{"compound": "tetragonal YC2", "system": "-1% biaxial strain parallel to (001)", "method": "r²SCAN", "density of states within about 0.2 eV of the Fermi level [states/eV per atom]": 0.245, "mean Fermi velocity [10⁵ m/s]": 9.577, "energy relative to the unstrained cell [meV/atom]": 2.373, "mean in-plane stress, positive in tension [GPa]": -2.814}